Simulation summary

## clean (110) surface of molybdenum, reaction MoOF4 → MoOF3* + F* at a full inhibitor layer of butanethiol (bound by BuSH → C4H9S* + ½ H2; 5.9 per nm²), less one molecule per cell,, 1.54 nm² of surface per supercell
r2SCAN+rVV10 results
remark: the inhibitors move aside, over an unknown barrier
shorter reacting Mo-F distance at the transition state: 2.20 angstrom
longer of the two Mo-F distances involved in the reaction at the transition state: 2.55 angstrom
reacting Mo–Mo distance in the transition state: 2.53 angstrom